Computed values

Calculations on CCH2CCHCHCC on Ir(100) with rev-vdW-DF2 yield a shortest C-Ir distance (adsorbate C, surface Ir) of 1.92 Å and a longest C-C bond length in the adsorbate of 1.54 Å.